Computed values

With r²SCAN, we obtain for Ba3SrSi8O8N8 (space group P1) an elastic stiffness constant C24 of 13.5 GPa, an elastic stiffness constant C25 of -11.0 GPa, an elastic stiffness constant C26 of -0.1 GPa, an elastic stiffness constant C34 of 4.0 GPa, an elastic stiffness constant C35 of -3.2 GPa and an elastic stiffness constant C36 of -1.5 GPa. Calculations on As1 Si1 Ta1 (space group P4/nmm, #129) with r²SCAN yield an elastic stiffness constant C11 of 303 GPa, an elastic stiffness constant C12 of 101 GPa, an elastic stiffness constant C13 of 94.5 GPa, an elastic stiffness constant C33 of 341 GPa, an elastic stiffness constant C44 of 93.2 GPa and an elastic stiffness constant C66 of 148 GPa.